Calculated properties

According to LDA, Al2 Au2 Pr1 (P4/nmm) has a theoretical energy gap of 0.00 eV.